First-principles data

[RPA@r2SCAN] ordered Ge0.75Si0.25C (P-6m2): formation energy from the elements = 0.62 eV per atom